compound	case	method	remark	result
N replacing O near the interface of an amorphous HfO₂ layer on amorphous InGaZn₄O₇	at a depth of 2.7 Å in amorphous InGaZn₄O₇ from interface 1	HISS	one site in one model; one charge is only metastable; the glass itself may hold the carrier; includes a wider rearrangement of the stack; an unsure charge correction; its depth differs with its charge; the same calculation in HSE06 missed its lab check	transition level above valence band of amorphous InGaZn4O7 (+3/+2) 3.52 eV
C_O + H near the interface of amorphous Al₂O₃ on amorphous InGaZn₄O₇	at a depth of 0.3 Å in amorphous Al₂O₃ from interface 1	DFT (r2SCAN)	one site in one model; one charge is only metastable; the passivant doesn't stay bonded at the defect; includes a wider rearrangement of the stack; the same calculation in HSE06 missed its lab check	transition level above valence band of amorphous InGaZn4O7 (+5/+4) 1.42 eV